When the gas-phase dissociation RhH(CO) → RhH + CO is calculated with B2GP-PLYP-D3(BJ)//ωB97X-D3(BJ) (remark: not checked against measurements), the bond dissociation energy at 0 K is 2.31 eV.
We ran PBE0-D3(BJ)//ωB97X-D3(BJ) on the gas-phase dissociation InH(OtBu) → InH + OtBu (remark: not checked against measurements) and found that its bond dissociation energy at 0 K is 1.87 eV.
We ran ωB97M-V//ωB97X-D3(BJ) on the gas-phase diatomic CaBr dissociating to Ca + Br (remark: not checked against measurements) and found that its bond dissociation energy at 0 K is 3.36 eV.
We ran CCSD(T)//ωB97X-D3(BJ) on the gas-phase dissociation PH(OMe) → P(OMe) + H (remark: not checked against measurements) and found that its bond dissociation energy at 0 K is 3.11 eV.